First-principles data

- Ge (germanium), vanadium at an interstitial site, at the measured lattice, charge +1, spin 2, about Td symmetry, nucleus: Ge with 4 Ge at 2.43 to 2.51 Å and 1 V at 2.57 Å, 2.57 Å from the atom with the most spin, mean of 4 alike: DD-PBE0 on HSE06 geometries (remark: a mean over unlike nuclei or directions; the isotropic part lacks core polarization) isotropic ⁷³Ge hyperfine constant 3.46 MHz, uniaxial part (A∥ − A_iso)/2 of the Ge-73 hyperfine tensor 0.21 MHz